| Formula | Case | Method | Remark | Result |
|---|---|---|---|---|
| an N dangling bond (backed by three Ga) near the interface of SiO2 on the polar faces of Al0.25Ga0.75N | 0.9 Å into the Al0.25Ga0.75N from interface 2, the N face, (000-1), of Al0.25Ga0.75N against SiO2, total charge 0, reaction: N-H + H′2 → N-H′ + HH′ | DFT (r2SCAN) | one path at one site in one model; only H's modes are counted; not checked against measurements | ZPE correction to the forward barrier (H) 0.012 eV; zero-point energy correction to the forward activation energy, with deuterium 0.009 eV; ZPE correction to the reverse activation energy (H) 0.012 eV; change in reverse barrier height due to zero-point energy, D case 0.008 eV; ZPE correction to the reaction energy (H) 0.000 eV; zero-point energy contribution to ΔE of reaction, with deuterium 0.000 eV |
| SiO2 on Si0.5Ge0.5(001) strained to Si | Si dangling bond (backed by two Si and one Ge, a model of the Pb1 centre) near the interface, 1.0 Å into the Si0.5Ge0.5 from interface 1, total charge 0, reaction: Si-H → bare Si + H on a nearby anion | DFT (r2SCAN) | one path at one site in one model; only H's modes are counted, with one too many at the saddle; the same calculation in HSE06 missed its lab check | ZPE correction to the forward barrier (H) 0.063 eV; zero-point energy correction to the forward activation energy, with deuterium 0.044 eV; ZPE correction to the reverse activation energy (H) -0.032 eV; change in reverse barrier height due to zero-point energy, D case -0.023 eV; ZPE correction to the reaction energy (H) 0.094 eV; zero-point energy contribution to ΔE of reaction, with deuterium 0.067 eV |
| reaction Ru(C2H5)Cp(CO)2* + O* → Ru(CH3CH)Cp(CO)2* + OH* on Ru(0001) precovered with 7.5 O per nm² | 1.59 nm² cell | rev-vdW-DF2 | - | ZPE difference between transition state and initial state -0.16 eV |
| intact Si-N bond near the interface of nitrogen-treated SiO2 on Si(001) | 0.0 Å into the amorphous SiO2 from interface 2, total charge 0, reaction: Si-N + H2 → Si-H + H-N | DFT (r2SCAN) | one path at one site in one model; only H's modes are counted; not checked against measurements | ZPE correction to the forward barrier (H) -0.003 eV; zero-point energy correction to the forward activation energy, with deuterium -0.002 eV; ZPE correction to the reverse activation energy (H) -0.129 eV; change in reverse barrier height due to zero-point energy, D case -0.091 eV; ZPE correction to the reaction energy (H) 0.126 eV; zero-point energy contribution to ΔE of reaction, with deuterium 0.089 eV |
| ordinary near-interfacial Si–Si bond in a SiO2-on-Si0.75Ge0.25(001) stack (Si0.75Ge0.25 strained to a∥ = a_Si) | 1.5 Å into the Si0.75Ge0.25 from interface 1, total charge +1, reaction: Si-H-Si → Si-Si + H on a nearby anion | DFT (r2SCAN) | one path at one site in one model; only H's modes are counted; not checked against measurements | ZPE correction to the forward barrier (H) -0.090 eV; zero-point energy correction to the forward activation energy, with deuterium -0.064 eV; ZPE correction to the reverse activation energy (H) -0.164 eV; change in reverse barrier height due to zero-point energy, D case -0.116 eV; ZPE correction to the reaction energy (H) 0.074 eV; zero-point energy contribution to ΔE of reaction, with deuterium 0.052 eV |
| O vacancy near the interface of SiO2 on both polar faces of 4H-SiC | 3.5 Å into the amorphous SiO2 from interface 1, the Si face, (0001), of 4H-SiC against SiO2, total charge 0, reaction: Si-Si + HF → Si-F + H-Si | DFT (r2SCAN) | one path at one site in one model; only one step of a longer route, starting from an intermediate; only H's modes are counted; not checked against measurements | ZPE correction to the forward barrier (H) -0.129 eV; zero-point energy correction to the forward activation energy, with deuterium -0.091 eV; ZPE correction to the reverse activation energy (H) -0.120 eV; change in reverse barrier height due to zero-point energy, D case -0.085 eV; ZPE correction to the reaction energy (H) -0.008 eV; zero-point energy contribution to ΔE of reaction, with deuterium -0.006 eV |
| O vacancy near the Al2O3/cation-terminated In0.5Ga0.5As(001) interface | 0.0 Å into the amorphous Al2O3 from interface 2, the lower cation-terminated (001) face of In0.5Ga0.5As against Al2O3, total charge 0, reaction: the O vacancy + H2 → 2 H on its cations | DFT (r2SCAN) | one path at one site in one model; the products have a lower arrangement; only H's modes are counted; not checked against measurements | ZPE correction to the forward barrier (H) -0.123 eV; zero-point energy correction to the forward activation energy, with deuterium -0.087 eV; ZPE correction to the reverse activation energy (H) -0.082 eV; change in reverse barrier height due to zero-point energy, D case -0.058 eV; ZPE correction to the reaction energy (H) -0.041 eV; zero-point energy contribution to ΔE of reaction, with deuterium -0.029 eV |
| a regular As-As bond near the interface of Al2O3 on As-terminated GaAs(001) | 1.0 Å into the GaAs from interface 1, the upper As-terminated (001) face of GaAs against Al2O3, total charge 0, reaction: among the atoms of As-As + HF, a step that breaks As-H and forms As-H | DFT (r2SCAN) | one path at one site in one model; a more direct path may be much lower; only H's modes are counted; not checked against measurements | ZPE correction to the forward barrier (H) 0.003 eV; zero-point energy correction to the forward activation energy, with deuterium 0.002 eV; ZPE correction to the reverse activation energy (H) 0.022 eV; change in reverse barrier height due to zero-point energy, D case 0.015 eV; ZPE correction to the reaction energy (H) -0.019 eV; zero-point energy contribution to ΔE of reaction, with deuterium -0.013 eV |
| •Ga≡As3 defect near the HfO2/GaAs(110) interface | 1.0 Å into the GaAs from interface 1, the upper (110) face of GaAs against HfO2, total charge +1, reaction: Ga-H → bare Ga + H in a nearby bond | DFT (r2SCAN) | one path at one site in one model; the bonds that change differ from those named; only H's modes are counted, with one too many at the saddle; not checked against measurements | ZPE correction to the forward barrier (H) -0.008 eV; zero-point energy correction to the forward activation energy, with deuterium -0.005 eV; ZPE correction to the reverse activation energy (H) -0.026 eV; change in reverse barrier height due to zero-point energy, D case -0.019 eV; ZPE correction to the reaction energy (H) 0.019 eV; zero-point energy contribution to ΔE of reaction, with deuterium 0.013 eV |
| non-bridging O bonded to one Al near the a-Al2O3/1L MoS2 interface | 0.9 Å into the amorphous Al2O3 from interface 2, total charge 0, reaction: O-H → bare O + H on a nearby anion | r2SCAN+rVV10 | one path at one site in one model; a route with other bond changes is lower; only H's modes are counted; not checked against measurements | ZPE correction to the forward barrier (H) -0.133 eV; zero-point energy correction to the forward activation energy, with deuterium -0.094 eV; ZPE correction to the reverse activation energy (H) -0.031 eV; change in reverse barrier height due to zero-point energy, D case -0.022 eV; ZPE correction to the reaction energy (H) -0.102 eV; zero-point energy contribution to ΔE of reaction, with deuterium -0.072 eV |
| V_O defect in the interface region of a-La2O3 on a-SiO2 | 6.1 Å into the amorphous La2O3 from interface 1, total charge 0, reaction: among the atoms of the O vacancy + H2, a step that breaks La-O, La-O, La-O, La-H, La-H, La-H and La-O and forms La-O, La-O, La-H, La-O, La-H, La-O and La-H | DFT (r2SCAN) | one path at one site in one model; a more direct path may be much lower; a lower spin state wasn't relaxed; only H's modes are counted; not checked against measurements | ZPE correction to the forward barrier (H) 0.101 eV; zero-point energy correction to the forward activation energy, with deuterium 0.071 eV; ZPE correction to the reverse activation energy (H) 0.084 eV; change in reverse barrier height due to zero-point energy, D case 0.060 eV; ZPE correction to the reaction energy (H) 0.017 eV; zero-point energy contribution to ΔE of reaction, with deuterium 0.012 eV |
| regular near-interface Si-O bond for (100)-oriented orthorhombic HfO2 on amorphous SiO2 | 0.6 Å into the amorphous SiO2 from interface 1, total charge 0, reaction: among the atoms of Si-O + H2O, a step that breaks Hf-O, Hf-O and O-H and forms Hf-O and O-H | DFT (r2SCAN) | one path at one site in one model; a more direct path may be much lower; only H's modes are counted, with one too many at the saddle; not checked against measurements | ZPE correction to the forward barrier (H) -0.090 eV; zero-point energy correction to the forward activation energy, with deuterium -0.063 eV; ZPE correction to the reverse activation energy (H) -0.062 eV; change in reverse barrier height due to zero-point energy, D case -0.044 eV; ZPE correction to the reaction energy (H) -0.028 eV; zero-point energy contribution to ΔE of reaction, with deuterium -0.020 eV |
| •Ga≡N3 defect near the Al2SiO5/GaN(0001) interface | 0.9 Å into the GaN from interface 1, the Ga face, (0001), of GaN against Al2SiO5, total charge 0, reaction: among the atoms of Ga• + H2, a step that breaks H-H and forms Ga-H | DFT (r2SCAN) | one path at one site in one model; a more direct path may be much lower; the end was held apart, and is no minimum; only H's modes are counted; not checked against measurements | ZPE correction to the forward barrier (H) -0.162 eV; zero-point energy correction to the forward activation energy, with deuterium -0.115 eV; ZPE correction to the reverse activation energy (H) -0.014 eV; change in reverse barrier height due to zero-point energy, D case -0.010 eV; ZPE correction to the reaction energy (H) -0.148 eV; zero-point energy contribution to ΔE of reaction, with deuterium -0.104 eV |
| •Ga≡N3 defect near the HfO2/GaN(0001) interface | 0.7 Å into the GaN from interface 1, the Ga face, (0001), of GaN against HfO2, total charge 0, reaction: Ga-H + H′2 → Ga-H′ + HH′ | DFT (r2SCAN) | one path at one site in one model; only H's modes are counted; not checked against measurements | ZPE correction to the forward barrier (H) -0.047 eV; zero-point energy correction to the forward activation energy, with deuterium -0.033 eV; ZPE correction to the reverse activation energy (H) -0.047 eV; change in reverse barrier height due to zero-point energy, D case -0.033 eV; ZPE correction to the reaction energy (H) 0.000 eV; zero-point energy contribution to ΔE of reaction, with deuterium 0.000 eV |
| an O vacancy near the interface of amorphous Hf0.5Zr0.5O2 on amorphous SiO2 | 0.8 Å into the amorphous SiO2 from interface 1, total charge +1, reaction: H in the O vacancy → the vacancy + H on a nearby anion | DFT (r2SCAN) | one path at one site in one model; only H's modes are counted; not checked against measurements | ZPE correction to the forward barrier (H) -0.103 eV; zero-point energy correction to the forward activation energy, with deuterium -0.073 eV; ZPE correction to the reverse activation energy (H) -0.156 eV; change in reverse barrier height due to zero-point energy, D case -0.110 eV; ZPE correction to the reaction energy (H) 0.052 eV; zero-point energy contribution to ΔE of reaction, with deuterium 0.037 eV |